Computed values

| formula | space group | theory | lowest zone-centre optic mode frequency (negative when imaginary) [1/cm] |
|---|---|---|---|
| TlSnI3 | R-3 | rVV10 | 17.01 |